Simulation summary

amorphous In-Zn oxide (In:Zn = 5:1), O atom (bonded to 3 In; 2.66 Å from the defect) at interstitial H (charge +1; as a hydroxyl; nearest metals Zn at 2.5 Å, In at 2.6 Å, In at 2.6 Å, In at 3.0 Å and Zn at 3.2 Å) by LAK on r²SCAN geometries (remark: such values missed their lab check; a learned potential made the glass) -> ¹⁷O quadrupolar coupling constant C_Q 4.75 MHz